MgHg2SeTe2 (Immm) by SevenNet-0 (machine-learned potential) → formation energy -0.33 eV per atom
Y2CBrCl (P1) by PET-OMAD-S+D3(BJ) (machine-learned potential) → formation energy -1.61 eV per atom
Hf2TiCrN4 (Imma), Imma order with 62% unlike pairs by PBEsol → formation energy -1.56 eV per atom
MgCdCu3Ga (P6_3mc) by MS0 → formation energy -0.23 eV per atom
CaCrIrGe2 (I-4m2) by LDA → formation energy -0.46 eV per atom
TiNbGaC (P-6m2) by PBEsol → formation energy -0.76 eV per atom
Ni3Cd (I4/mmm) by WC (remark: doubtful: it includes the strain energy of another functional's geometry) → formation energy 0.11 eV per atom
PbCuSbTe3 (P2_1/m) by SG4 → formation energy -0.15 eV per atom
Sr2NiO3F (P4/nmm) by PBEsol → formation energy -2.40 eV per atom
Mg2HfAu2Ga2 (R-3m) by HSE06 (remark: doubtful: it includes the strain energy of another functional's geometry) → formation energy -0.44 eV per atom
CsGeBiCl6 (P312) by mBEEF → formation energy -1.32 eV per atom
HfMnGa (I4mm) by MACE-MPA-0 (machine-learned potential) (remark: doubtful: it relaxed to a cell whose proportions differ from the given one's by over 8%) → formation energy -0.26 eV per atom